First-principles data

vanadium molybdenum oxide (VMoO5) (P4/n), (001) surface, top layer O, then V and 4 O, from the bulk band edges
functional: DFT-HSE06
electron affinity χ: 5.45 eV

langasite-type La3Ga5HfO14, (10-10) surface, top layer Ga, then O, from the bulk band edges
functional: DFT-r2SCAN
electron affinity χ: 3.43 eV

barium titanium oxide (BaTiO3) (Amm2), (100) surface, top layer half a layer of BaO, then TiO2, from the bulk band edges
functional: DFT-r2SCAN
electron affinity χ: 1.44 eV
experimental value: BaTiO3 (phase not stated): electron affinity = 3.82 eV (conduction band minimum relative to vacuum)

Sr2FeO3Br (P4/nmm), (001) surface, top layer Br, then Sr, from the bulk band edges
functional: r2SCAN+U+rVV10
electron affinity χ: 3.76 eV

Li5La5Si4N12 (P-4b2), (101) surface, ending in Li over La, N, LiSi (out of LiLaSiN2) and N, from the bulk band edges
functional: DFT-r2SCAN
electron affinity χ: 0.85 eV

Mg2GaSbN4 (Pmn2_1), (010) surface, top layer Mg2N2, then GaSbN2, from the bulk band edges
functional: DFT-r2SCAN
electron affinity χ: 3.19 eV

calcium aluminum oxide (CaAl2O4) (P2_1/m), (010) surface, top layer CaAl2O4, then CaAl2O4, from the bulk band edges
functional: DFT-HSE06
electron affinity χ: -0.58 eV

Ba2TmNbO6 (Fm-3m), (111) surface, ending in half a plane of Tm over BaO3, from the bulk band edges
functional: DFT-r2SCAN
remark: 4f levels left out
electron affinity χ: -0.28 eV